Computed values

At the SevenNet-0 (machine-learned potential) level, IrNi3Ge2Si2 (space group Amm2) (remark: doubtful: it relaxed to a cell whose proportions differ from the given one's by over 8%) shows a bulk modulus K of 208 GPa.
According to rVV10, C$_{5}$H$_{13}$Cl$_{3}$N$_{2}$Mn (space group P2$_{1}$) has a highest spin moment of any atom of 4.148 μ_B.
According to HSE12s, Al$_{3}$Ti$_{2}$W (space group Amm2) (uniaxial [001] strain of +2.4%) has a computed energy gap of 0.00 eV.
At the r²SCANh level, HfSn$_{3}$S$_{3}$Se$_{5}$ (space group P3m1) ((0001) biaxial strain, ε = +2%) shows a computed energy gap of 1.51 eV.
At the rVV10 level, CoO (space group F-43m) (AFM ↑↑↓↓) shows a net spin moment of 0.00 Bohr magnetons per atom.
According to PET-MAD-S 1.6+D3(BJ) (machine-learned potential), CsIBr$_{2}$ (space group P6$_{3}$/mmc) (remark: doubtful: it relaxed to a cell whose proportions differ from the given one's by over 8%) has a V/N of 60.8 Å³ per atom.
According to DD-RSH-CAM, LiCoC4O4 (space group P-43m) has a computed smallest direct gap of 7.521 eV.
At the r²SCAN+D3(BJ)-ATM level, C$_{12}$H$_{16}$CdN$_{2}$O$_{8}$ (space group C2/m) shows an effective mass of electrons of 2.30 m_e.
At the HSE06@PBE level, Zn$_{2}$SSe (space group Cm) (uniaxial [100] strain of +0.5%) shows a computed energy gap of 2.69 eV.
According to GGA-PBEsol, Be$_{2}$MgS$_{3}$ (space group Cc) has a V/N of 16.7 Å³ per atom.
According to MACE-MPA-0 (machine-learned potential), CoTaGe (space group P-43m) has a V/N of 16.1 Å³ per atom.
According to r²SCAN, Mg3ZnSTeSe2 (space group Amm2, No. 38) has a modulus of rigidity (Hill average) of 19.10 GPa, a VRH Young's modulus of 50.77 GPa, a Poisson's ratio (Voigt–Reuss–Hill average) of 0.329, a v$_{L}$ (polycrystal) of 4.549 km s⁻¹ and a transverse elastic wave velocity in the polycrystal of 2.296 km s⁻¹.
According to LDA, Sn$_{2}$CoNiPd$_{4}$ (space group Pmmm) has a mean density of states in a window of roughly ±0.2 eV centred on E$_{F}$ of 0.865 states/eV per atom, a spin polarization around the Fermi energy of -79.34 % and a highest spin moment of any atom of 1.123 μ_B.
According to rev-vdW-DF2, MoNb$_{2}$TaS$_{8}$ (space group Pmm2) (at p = 1.5 GPa) has a mean density of states in a window of roughly ±0.4 eV centred on E$_{F}$ of 0.589 states/eV per atom.
According to GGA-PBEsol, IrRhSi2 (space group P21/m) (-0.5% biaxial strain in the (010) plane) (remark: doubtful: the average over energy may be far from the value at the Fermi level itself, and can even change the other way) has a mean density of states in a window of roughly ±0.2 eV centred on E$_{F}$ of 0.350 states/eV per atom.
According to TM, Be$_{3}$Mg$_{3}$Se$_{5}$Te (space group P3m1) has a V/N of 22.2 Å³ per atom.